| formula | system | functional | remark | segregation energy from a substitutional site in bulk RuAl (negative if bound) (most stable site) [eV] |
|---|---|---|---|---|
| Ru-site Co at the [1-10] symmetric tilt Σ3 (112) grain boundary in CsCl-type RuAl | 1 solute atom per 0.87 nm² | RPBE | not checked against measurements | -0.01 |